First-principles data

Formula & Symmetry & Functional & Hill shear modulus [GPa] & Isotropic Young's modulus in the Voigt–Reuss–Hill (VRH) scheme [GPa] & ν_VRH & Longitudinal sound speed in the polycrystalline material [km/s] & Aggregate shear-wave velocity VS [km/s] \\
\hline
Al2CuSe3Br & Cm, no. 8 & PBEsol & 19.53 & 49.86 & 0.276 & 3.830 & 2.129 \\